First-principles data

amorphous SiO2 with 4.1 OH per nm², reaction AcOH → OAc* + H* (by O-H scission, opening one of the surface's Si-O bonds; AcOH = acetic acid), 1.45 nm² cell, gas at 10 Pa by transition-state theory on ωB97M-V//r²SCAN+rVV10 (remark: r2SCAN+rVV10 missed its lab check on sticking probabilities; a lower path may exist; one patch of a glass that a learned potential made; the slab has a lower form; with estimated vibrations) => log10 of the rate constant from the adsorbed state in s⁻¹ at 250 °C -2.3
amorphous Si3N4 with 4.3 NH2 and 4.3 NH per nm², reaction [C4H7O2]* + HfCl4 → Cl* + [C4H7O2]HfCl3 at a full inhibitor layer of butanoic acid (bound by nPrCOOH + NH2* → C4H7O2* + NH3; 4.3 per nm²), less one molecule per cell,, 1.16 nm² cell, gas at 10 Pa by transition-state theory on rev-vdW-DF2//r²SCAN+rVV10 (remark: not checked against measurements; an unconfirmed saddle; its edge-sharing tetrahedra may be unusually reactive; one patch of a glass that a learned potential made; the slab has a lower form; with estimated vibrations) => log10 of the rate constant from the adsorbed state in s⁻¹ at 250 °C -4.6